1. Pb6Se5 (space group C2/m): r2SCAN+rVV10 mean Bader effective charge QB of Pb 0.77 e, mean Bader effective charge QB of Se -0.92 e
2. Ni7IrZn4 (space group P-1): DFT-r2SCAN mean Bader effective charge QB of Ni -0.07 e, mean Bader effective charge QB of Ir -0.63 e, mean Bader effective charge QB of Zn 0.29 e
3. Ca3Pt7Si2 (space group R-3m): DFT-r2SCAN mean Bader effective charge QB of Ca 1.44 e, mean Bader effective charge QB of Pt -1.04 e, mean Bader effective charge QB of Si 1.47 e
4. KCuThSeS2 (space group Cmcm): r2SCAN+rVV10 mean Bader effective charge QB of K 0.83 e, mean Bader effective charge QB of Cu 0.36 e, mean Bader effective charge QB of Th 2.29 e, mean Bader effective charge QB of Se -1.09 e, mean Bader effective charge QB of S -1.19 e
5. Ag3Au6In (space group P2_1/m): DFT-r2SCAN mean Bader effective charge QB of Ag 0.23 e, mean Bader effective charge QB of Au -0.25 e, mean Bader effective charge QB of In 0.84 e
6. Rb2HgPo (space group Fm-3m): r2SCAN+rVV10 mean Bader effective charge QB of Rb 0.74 e, mean Bader effective charge QB of Hg -0.22 e, mean Bader effective charge QB of Po -1.27 e
7. Ba7Ge6 (space group Pnma): DFT-r2SCAN mean Bader effective charge QB of Ba 1.16 e, mean Bader effective charge QB of Ge -1.35 e
8. BaAgZn (space group P-6m2): DFT-r2SCAN mean Bader effective charge QB of Ba 1.21 e, mean Bader effective charge QB of Ag -0.83 e, mean Bader effective charge QB of Zn -0.38 e
9. BaGaAsF (space group P4/nmm): DFT-r2SCAN mean Bader effective charge QB of Ba 1.57 e, mean Bader effective charge QB of Ga 0.30 e, mean Bader effective charge QB of As -1.00 e, mean Bader effective charge QB of F -0.87 e
10. ordered Ta0.5Nb0.5Mo3 (space group P4/mmm): DFT-r2SCAN mean Bader effective charge QB of Ta 0.59 e, mean Bader effective charge QB of Nb 0.65 e, mean Bader effective charge QB of Mo -0.21 e
11. Tb2Te3 (space group Fddd): r2SCAN+rVV10 mean Bader effective charge QB of Tb 1.76 e, mean Bader effective charge QB of Te -1.17 e
12. Sc2ZrIr (space group Pnma): DFT-r2SCAN mean Bader effective charge QB of Sc 1.37 e, mean Bader effective charge QB of Zr 0.52 e, mean Bader effective charge QB of Ir -3.25 e
13. ordered BaTe0.5Se0.25S0.25 (space group P2/m): r2SCAN+rVV10 mean Bader effective charge QB of Ba 1.43 e, mean Bader effective charge QB of Te -1.39 e, mean Bader effective charge QB of Se -1.44 e, mean Bader effective charge QB of S -1.49 e
14. Mg5Pd2 (space group P6_3/mmc): DFT-r2SCAN mean Bader effective charge QB of Mg 1.42 e, mean Bader effective charge QB of Pd -3.56 e
15. Mn4(C2O4)(PO4)2·2H2O (space group P2_1/c): r2SCAN+U+rVV10 mean Bader effective charge QB of Mn 1.60 e, mean Bader effective charge QB of H 0.64 e, mean Bader effective charge QB of C 1.75 e, mean Bader effective charge QB of P 3.87 e, mean Bader effective charge QB of O -1.44 e
16. ZrIrPdSn (space group F-43m): DFT-r2SCAN mean Bader effective charge QB of Zr 1.75 e, mean Bader effective charge QB of Ir -1.53 e, mean Bader effective charge QB of Pd -0.68 e, mean Bader effective charge QB of Sn 0.46 e